First-principles data

Compound	Symmetry	Theory	Energy of mixing from YCuO2 and GaCuO2 in the P63/mmc structure [meV/atom]
Y3GaCu4O8	C2/m	PBEsol	65.72